Calculated properties

- Co2Pt2PdNi [P4mm]: MS1 electronic density of states near the Fermi level (within about 0.4 eV) 0.801 states/eV per atom, DOS spin polarization near EF -47.39 %, maximum atom-resolved spin moment 2.062 μB
- 1T-NbTe2 [P-3m1], sheet, 2 layers: MVS E_vac − EF 4.9 eV
- MoTa2Ti [Immm], (010) surface plane, 4.6 Å thick film: MS-B86bl (remark: doubtful: it includes the strain energy of another functional's geometry) specific surface energy 2.4 J m-2
- Ti2PdN [R-3m], (11-20) surface, 7.3 Å film: DFT (PBEsol) electronic density of states near the Fermi level (within about 0.2 eV) 0.737 states/eV per atom
- Zn3Tl2Se6 [R3]: HSE06 hybrid DFT calculated band gap 0.8 eV
- AgRh2Sc3 [P4/mmm], neutral V_Ag, supercell size: 24 atoms: r2SCAN meta-GGA average outward movement of the atoms coordinating the defect site -0.010 Å, largest displacement of a host atom 0.040 Å
- B-V2O5 [C2/c], Mo_V, site fraction 1/12: r2SCAN meta-GGA unit cell dimension a 11.93 Å, unit-cell edge length b 4.674 Å, lattice parameter c 5.340 Å, average of the 3 shortest interatomic distances from the doping site 1.780 Å, lattice volume change on a per-atom basis 1.169 %
- Cd3MgSTe3 [R3m], (11-20) surface plane, 4.5 Å thick film: HISS E_vac − E_CBM 3.1 eV
- CrRh2Pt3 [Cm]: DFT (PBEsol) electronic density of states near the Fermi level (within about 0.4 eV) 1.338 states/eV per atom, DOS spin polarization near EF 9.75 %, maximum atom-resolved spin moment 0.675 μB
- CdHgO2 [Pmmn]: PBEsol+D3(BJ) electronic density of states near the Fermi level (within about 0.4 eV) 0.307 states/eV per atom
- Sc2N [P6_3mc], (11-20) surface plane, 9.6 Å thick film: HSE06 hybrid DFT (remark: doubtful: it includes the strain energy of another functional's geometry) specific surface energy 1.7 J m-2
- Mo2WSi6 [Fmmm], (001) surface plane, 20.3 Å thick film: r2SCAN meta-GGA specific surface energy 2.3 J m-2
- Sr3BaO4 [Amm2]: DFT (PBEsol) (remark: doubtful: two programs disagree under PBEsol) cell volume per atom 23 Å^3/atom
- Ca5PdAg4 [P4/mmm], (110) surface, 5.1 Å film: HSE06 hybrid DFT (remark: doubtful) E_vac − EF 2.6 eV
- In4Pd5Zr [P4/mmm]: MS-B86bl (remark: doubtful: it includes the strain energy of another functional's geometry) formation energy -0.6 eV atom⁻¹
- VN [I4_1md], Mn_V, site fraction 1/18: r²SCAN+rVV10 energy of substitution 2.5 eV
- Zn3Zr2 [P4/mbm], neutral Zr_i, supercell size: 30 atoms: r²SCAN+SOC electronic density of states near the Fermi level (within about 0.4 eV) 0.611 states/eV per atom
- Rh3Ir3Ti2 [P-6m2], Ta_Ti (site 2 of 2), site fraction 1/6: DFT (PBEsol) electronic density of states near the Fermi level (within about 0.4 eV) 0.800 states/eV per atom
- YBiSb4O8BrCl [I4mm]: HSE06 hybrid DFT (remark: doubtful: it includes the strain energy of another functional's geometry) formation energy -1.6 eV atom⁻¹
- MgIr2Sn2 [P2/c], Sb substituting for Sn (4-fold site), 1 in 12: rMS-RPBEl electronic density of states near the Fermi level (within about 0.4 eV) 0.406 states/eV per atom
- Sb3Se4 [R-3m], S_Se (3-fold site), site fraction 1/16: BEEF-vdW energy of substitution 0.0 eV
- Mg5Bi [R32]: r2SCAN meta-GGA unit cell dimension a 5.566 Å, lattice parameter c 16.00 Å, ρ 3.835 g/cm3, mean nearest-neighbour (NN) spacing 3.205 Å, min. internuclear distance 3.197 Å
- MoTiW2Si4 [Pmm2], Zr_W (site 3 of 4), site fraction 1/8: r2SCAN meta-GGA unit cell dimension a 3.147 Å, unit-cell edge length b 7.556 Å, lattice parameter c 10.04 Å, average of the 6 shortest interatomic distances from the doping site 2.693 Å, lattice volume change on a per-atom basis 0.990 %
- V2Pd3S8, two-dimensional (2D) nanosheet: HISS E_vac − E_CBM 4.9 eV
- SnZnPd2La2 [Pmc2_1]: r2SCAN meta-GGA polycrystalline transverse sound velocity 1.468 km s⁻¹, Debye temperature (elastic) 173.4 K
- CuCa2O3 [Immm], Mg_Cu, site fraction 1/5: r²SCAN+D3(BJ)-ATM electronic density of states near the Fermi level (within about 0.4 eV) 0.124 states/eV per atom
- SnPd4Ba2Sb3 [C222], Pt_Pd (site 2 of 3), site fraction 1/12: r²SCAN+rVV10 electronic density of states near the Fermi level (within about 0.4 eV) 0.489 states/eV per atom
- CoCr8 [C2/m]: r2SCAN meta-GGA cell volume per atom 11 Å^3/atom
- MnTi4Zr [C2/m], (010) surface plane, 8.9 Å thick film: optPBE-vdW E_vac − EF 4.2 eV
- Ir3Cr [Pm-3m]: rMGGAC electronic density of states near the Fermi level (within about 0.4 eV) 0.703 states/eV per atom, DOS spin polarization near EF 34.22 %, maximum atom-resolved spin moment 2.615 μB
- Cd3Mg2S4Te [I-4m2]: SCAN+rVV10 calculated max. energy gap near EF 1.201 eV, calculated E_gap (HOMO-LUMO) 1.201 eV
- NiTiSi [P-62m]: BEEF-vdW electronic density of states near the Fermi level (within about 0.2 eV) 0.657 states/eV per atom